{"compound": "Cs2LiBr3", "space_group": "Pmmm, orthorhombic", "method": "r2SCAN+rVV10", "calculated density [g/cm³]": 3.93, "cohesive energy (E_coh) [eV per atom]": 3.14}
{"compound": "MgOsN2", "space_group": "I-42d, tetragonal", "system": "ISPIN = 1", "method": "DFT-r2SCAN", "calculated density [g/cm³]": 8.06, "cohesive energy (E_coh) [eV per atom]": 4.94, "density of states at the Fermi energy [per eV per atom]": 0.254}
{"compound": "Sr5TeS4", "space_group": "R-3m, rhombohedral", "method": "DFT-r2SCAN", "calculated density [g/cm³]": 3.92, "cohesive energy (E_coh) [eV per atom]": 4.66}
{"compound": "CrThO4(IO3)2", "space_group": "P212121", "method": "r2SCAN+rVV10", "calculated density [g/cm³]": 5.69, "ΔE vs. competing phases [meV atom⁻¹]": -48, "cohesive energy (E_coh) [eV per atom]": 4.59}